First-principles data

amorphous SiO2 with 4.1 OH per nm², reaction O-H* + Ru(EtCp)2 → O-Ru(EtCp)* + EtCpH (Ru(EtCp)2 = bis(ethylcyclopentadienyl)ruthenium) at a full inhibitor layer of pivalic acid (bound by tBuCOOH + OH* → C5H9O2* + H2O; 2.8 per nm²), 1.45 nm² cell | r2SCAN+rVV10 (remark: one patch of a glass that a learned potential made; the slab has a lower form) | reacting H-C distance at the transition state 1.32 Å | reacting Ru-O distance at the transition state 2.31 Å | reacting O-H distance at the transition state 1.31 Å | reacting Ru-C distance at the transition state (shortest of 5) 2.15 Å | reacting Ru-C distance at the transition state (longest of 5) 2.89 Å